DFT results

At the SCAN+rVV10 level, the neutral Sb vacancy in tetragonal Pd₆InSb in #123 (supercell of 32 atoms) shows an electronic DOS in a window of about ±0.4 eV centered on the Fermi energy of 0.696 states/eV per atom.
At the DFT-PBEsol level, Pd9CuSn2 in P4/mmm shows an electronic DOS in a window of about ±0.4 eV centered on the Fermi energy of 0.802 states/eV per atom.